First-principles data

[binary-encounter-Bethe (BEB) theory on G0W0 levels//ωB97X-D3(BJ)] gaseous NbO2(OH), name: hydroxodioxoniobium (remark: not checked against measurements): Maxwellian-averaged ionization rate coefficient at an electron temperature of 2 eV = 1.7e-16 m³/s, Maxwellian-averaged ionization rate coefficient at an electron temperature of 3 eV = 1.6e-15 m³/s, Maxwellian-averaged ionization rate coefficient at an electron temperature of 5 eV = 1.2e-14 m³/s, Maxwellian-averaged ionization rate coefficient at an electron temperature of 10 eV = 6.3e-14 m³/s
[binary-encounter-Bethe (BEB) theory on G0W0 levels//ωB97X-D3(BJ)] gaseous AuI, name: gold monoiodide (remark: not checked against measurements): Maxwellian-averaged ionization rate coefficient at an electron temperature of 2 eV = 7e-16 m³/s, Maxwellian-averaged ionization rate coefficient at an electron temperature of 3 eV = 4.7e-15 m³/s, Maxwellian-averaged ionization rate coefficient at an electron temperature of 5 eV = 2.5e-14 m³/s, Maxwellian-averaged ionization rate coefficient at an electron temperature of 10 eV = 1.1e-13 m³/s
[binary-encounter-Bethe (BEB) theory on Hartree-Fock orbitals with an ωB97M-V threshold] gaseous Rh(acac)(C2H4), name: (acetylacetonato)(ethylene)rhodium (remark: not checked against measurements): Maxwellian-averaged ionization rate coefficient at an electron temperature of 2 eV = 9.8e-16 m³/s
[binary-encounter-Bethe (BEB) theory on G0W0 levels//ωB97X-D3(BJ)] gaseous Fe(CO)4(CNMe), name: tetracarbonyl(methyl isocyanide)iron (remark: not checked against measurements): Maxwellian-averaged ionization rate coefficient at an electron temperature of 2 eV = 7.4e-16 m³/s, Maxwellian-averaged ionization rate coefficient at an electron temperature of 3 eV = 4.5e-15 m³/s, Maxwellian-averaged ionization rate coefficient at an electron temperature of 5 eV = 2.6e-14 m³/s, Maxwellian-averaged ionization rate coefficient at an electron temperature of 10 eV = 1.4e-13 m³/s
[binary-encounter-Bethe (BEB) theory on G0W0 levels//ωB97X-D3(BJ)] gaseous SnF2(OH)2, name: difluorodihydroxotin (remark: not checked against measurements): Maxwellian-averaged ionization rate coefficient at an electron temperature of 2 eV = 4.8e-17 m³/s, Maxwellian-averaged ionization rate coefficient at an electron temperature of 3 eV = 6.7e-16 m³/s, Maxwellian-averaged ionization rate coefficient at an electron temperature of 5 eV = 6.5e-15 m³/s, Maxwellian-averaged ionization rate coefficient at an electron temperature of 10 eV = 4.6e-14 m³/s
[binary-encounter-Bethe (BEB) theory on G0W0 levels//ωB97X-D3(BJ)] gaseous SiCl(OMe), name: chloro(methoxo)silicon (remark: not checked against measurements): Maxwellian-averaged ionization rate coefficient at an electron temperature of 2 eV = 2.8e-16 m³/s, Maxwellian-averaged ionization rate coefficient at an electron temperature of 3 eV = 2.3e-15 m³/s, Maxwellian-averaged ionization rate coefficient at an electron temperature of 5 eV = 1.5e-14 m³/s, Maxwellian-averaged ionization rate coefficient at an electron temperature of 10 eV = 8e-14 m³/s
[binary-encounter-Bethe (BEB) theory on G0W0 levels//ωB97X-D3(BJ)] gaseous TiCp(OH)2, name: (cyclopentadienyl)dihydroxotitanium (remark: not checked against measurements): Maxwellian-averaged ionization rate coefficient at an electron temperature of 2 eV = 7.4e-16 m³/s, Maxwellian-averaged ionization rate coefficient at an electron temperature of 3 eV = 5e-15 m³/s, Maxwellian-averaged ionization rate coefficient at an electron temperature of 5 eV = 2.9e-14 m³/s, Maxwellian-averaged ionization rate coefficient at an electron temperature of 10 eV = 1.4e-13 m³/s
[binary-encounter-Bethe (BEB) theory on Hartree-Fock orbitals with an ωB97M-V threshold] gaseous CoCl(OH), name: chloro(hydroxo)cobalt (remark: not checked against measurements): Maxwellian-averaged ionization rate coefficient at an electron temperature of 2 eV = 1.1e-16 m³/s, Maxwellian-averaged ionization rate coefficient at an electron temperature of 3 eV = 1.1e-15 m³/s, Maxwellian-averaged ionization rate coefficient at an electron temperature of 5 eV = 8.5e-15 m³/s, Maxwellian-averaged ionization rate coefficient at an electron temperature of 10 eV = 4.8e-14 m³/s
[binary-encounter-Bethe (BEB) theory on G0W0 levels//ωB97X-D3(BJ)] gaseous guan, name: the neutral radical of the N,N'-diisopropyl-2-dimethylamidoguanidinato ligand (remark: not checked against measurements): Maxwellian-averaged ionization rate coefficient at an electron temperature of 2 eV = 7.8e-16 m³/s, Maxwellian-averaged ionization rate coefficient at an electron temperature of 3 eV = 6.2e-15 m³/s, Maxwellian-averaged ionization rate coefficient at an electron temperature of 5 eV = 4.1e-14 m³/s, Maxwellian-averaged ionization rate coefficient at an electron temperature of 10 eV = 2.2e-13 m³/s
[binary-encounter-Bethe (BEB) theory on G0W0 levels//ωB97X-D3(BJ)] gaseous W(CO)4(N2), name: tetracarbonyl(dinitrogen)tungsten (remark: not checked against measurements): Maxwellian-averaged ionization rate coefficient at an electron temperature of 2 eV = 1.1e-15 m³/s, Maxwellian-averaged ionization rate coefficient at an electron temperature of 3 eV = 6.3e-15 m³/s, Maxwellian-averaged ionization rate coefficient at an electron temperature of 5 eV = 3.2e-14 m³/s, Maxwellian-averaged ionization rate coefficient at an electron temperature of 10 eV = 1.5e-13 m³/s
[binary-encounter-Bethe (BEB) theory on G0W0 levels//ωB97X-D3(BJ)] gaseous AsFCl2, name: dichlorofluoroarsine (remark: not checked against measurements): Maxwellian-averaged ionization rate coefficient at an electron temperature of 2 eV = 1.6e-16 m³/s, Maxwellian-averaged ionization rate coefficient at an electron temperature of 3 eV = 1.6e-15 m³/s, Maxwellian-averaged ionization rate coefficient at an electron temperature of 5 eV = 1.3e-14 m³/s, Maxwellian-averaged ionization rate coefficient at an electron temperature of 10 eV = 7.1e-14 m³/s
[binary-encounter-Bethe (BEB) theory on G0W0 levels//ωB97X-D3(BJ)] gaseous IrCl2Br, name: bromodichloroiridium (remark: not checked against measurements): Maxwellian-averaged ionization rate coefficient at an electron temperature of 2 eV = 5e-16 m³/s, Maxwellian-averaged ionization rate coefficient at an electron temperature of 3 eV = 4.1e-15 m³/s, Maxwellian-averaged ionization rate coefficient at an electron temperature of 5 eV = 2.6e-14 m³/s, Maxwellian-averaged ionization rate coefficient at an electron temperature of 10 eV = 1.3e-13 m³/s
[binary-encounter-Bethe (BEB) theory on G0W0 levels//ωB97X-D3(BJ)] gaseous Pt(cod), name: (1,5-cyclooctadiene)platinum (remark: not checked against measurements): Maxwellian-averaged ionization rate coefficient at an electron temperature of 2 eV = 1.9e-15 m³/s, Maxwellian-averaged ionization rate coefficient at an electron temperature of 3 eV = 1.1e-14 m³/s, Maxwellian-averaged ionization rate coefficient at an electron temperature of 5 eV = 5.8e-14 m³/s, Maxwellian-averaged ionization rate coefficient at an electron temperature of 10 eV = 2.5e-13 m³/s
[binary-encounter-Bethe (BEB) theory on G0W0 levels//ωB97X-D3(BJ)] gaseous ZrS, name: zirconium monosulfide (remark: not checked against measurements; a ground state's spin is unsure; spin-contaminated): Maxwellian-averaged ionization rate coefficient at an electron temperature of 2 eV = 1.8e-15 m³/s, Maxwellian-averaged ionization rate coefficient at an electron temperature of 3 eV = 8.7e-15 m³/s, Maxwellian-averaged ionization rate coefficient at an electron temperature of 5 eV = 3.6e-14 m³/s, Maxwellian-averaged ionization rate coefficient at an electron temperature of 10 eV = 1.2e-13 m³/s
[binary-encounter-Bethe (BEB) theory on G0W0 levels//ωB97X-D3(BJ)] gaseous C2F5, name: pentafluoroethyl radical (remark: not checked against measurements): Maxwellian-averaged ionization rate coefficient at an electron temperature of 2 eV = 3e-17 m³/s, Maxwellian-averaged ionization rate coefficient at an electron temperature of 3 eV = 3.7e-16 m³/s, Maxwellian-averaged ionization rate coefficient at an electron temperature of 5 eV = 4e-15 m³/s, Maxwellian-averaged ionization rate coefficient at an electron temperature of 10 eV = 3.3e-14 m³/s
[binary-encounter-Bethe (BEB) theory on G0W0 levels//ωB97X-D3(BJ)] gaseous GeMe2F2, name: difluorodimethylgermane (remark: not checked against measurements): Maxwellian-averaged ionization rate coefficient at an electron temperature of 2 eV = 7.8e-17 m³/s, Maxwellian-averaged ionization rate coefficient at an electron temperature of 3 eV = 9.8e-16 m³/s, Maxwellian-averaged ionization rate coefficient at an electron temperature of 5 eV = 9e-15 m³/s, Maxwellian-averaged ionization rate coefficient at an electron temperature of 10 eV = 6e-14 m³/s